Calculated properties

compound & system & theory & remark & lowest resonance frequency of phonon scattering from scattering phase shifts, sharp and broad resonances alike [THz] \\
\hline
4H-CSi & Pt substituting for Si, 4H, hexagonal Si site, charge state +2 & PBEsol (partly with r2SCAN force constants) + T-matrix & not checked against measurements; the defect's scattering is probably a little low; a charged defect's resonance can depend on the cell's size; from a small supercell, whose images affect the defect strongly & 3.2 \\